Calculated properties

| Compound | Space group | Case | Method | Result |
|---|---|---|---|---|
| tetragonal YOI (yttrium oxyiodide) | #129 | - | PBE+D3(BJ) | frequency of the lowest Γ-point optical mode (negative values denote imaginary frequencies) 55.25 1/cm; average high-frequency dielectric constant 4.920; direction-averaged n(0) 2.218; linear birefringence (e-ray index minus o-ray index) -0.185 |
| trigonal Cd2 S3 Se1 Zn2 | #156 | +1.5% isotropic strain within the (0001) plane | Stillinger-Weber (force field) | frequency of the lowest Γ-point optical mode (negative values denote imaginary frequencies) 58.99 1/cm |